PBEsol (partly with r²SCAN force constants) + T-matrix gives Cd on Si's site in 3C-SiC (space group F-43m) (charge -2) (remark: not checked against measurements; the defect's scattering is probably a little low; a charged defect's resonance can depend on the cell's size; from a small supercell, whose images affect the defect strongly) a lowest resonant phonon-scattering frequency (sharp or broad, from the scattering phase shifts) of 3.9 THz.
PBEsol (partly with r²SCAN force constants) + T-matrix gives a cadmium atom occupying a gallium lattice site (Cd_Ga) in zinc-blende gallium(III) arsenide (space group F-43m, No. 216) (net charge -1 e) (remark: not checked against measurements; the defect's scattering is probably a little low; a charged defect's resonance can depend on the cell's size) a lowest resonant phonon-scattering frequency (sharp or broad, from the scattering phase shifts) of 1.6 THz.